formula & system & method & remark & quadrupole coupling C_Q of ²H [MHz] & field-gradient asymmetry η \\
\hline
amorphous indium-zinc oxide (2:1 In:Zn) & H atom (neighbours Zn at 1.91 Å (which has 4 O), In at 2.01 Å (6 O), Zn at 2.06 Å (4 O); nearest O at 2.59 and 2.62 Å) at interstitial H (charge -1; as H on metal; nearest metals Zn at 1.9 Å, In at 2.0 Å, Zn at 2.1 Å, Zn at 2.8 Å and In at 3.3 Å) & HSE06 on r²SCAN geometries & such values missed their lab check, which had only other elements; a learned potential made the glass; usually not the lowest form at this charge & 0.020 & 0.67 \\